DFT results

Formula & Space group & Case & lab value & Method & Result \\
\hline
HfGe2TiO8 & C2/m & -2% biaxial strain in the (010) plane & - & HSE06 & calculated Eg 3.16 eV \\
BiZn2 & P63/mmc, #194 & - & - & PBEsol & volumetric mass density 8.980 g cm⁻³; mean nearest-neighbour distance 2.834 Å; unit-cell edge length a 5.059 Å; unit-cell parameter c 5.668 Å; Zn-site bond distance averaged over the first neighbor shell 3.141 Å \\
CSi3 & P-4m2, #115 & - & - & GFN1-xTB (tight binding) & lowest zone-center optical phonon frequency (negative if imaginary) 180.8 1/cm \\
CsRbBa2Cl6 & P4/mmm & - & - & PBEsol & calculated smallest direct gap 4.564 eV \\
fluorite calcium fluoride & - & - & band gap 11.8 eV (indirect) & PBEsol+D3(BJ) & calculated Eg 7.42 eV \\
Cu2Te & I41/amd & - & Cu2Te (phase not stated): density 7.27 g/cm³ & PBE & volumetric mass density 6.756 g cm⁻³; mean nearest-neighbour distance 2.514 Å; minimum nearest-neighbour distance for Cu 2.514 Å \\
Zn4Ta2O9 & P-3c1 & +1% biaxial strain in the (10-10) plane & - & SevenNet-l3i5+D3(BJ) (machine-learned potential) & E_strain 1.485 meV per atom; average in-plane stress (σxx + σyy)/2 (tensile > 0) 2.119 GPa \\
zinc blende ZnS & F-43m & - & band gap 3.6 eV (sphalerite, at Γ) & PBEsol+D3(BJ) & calculated smallest direct gap 2.192 eV \\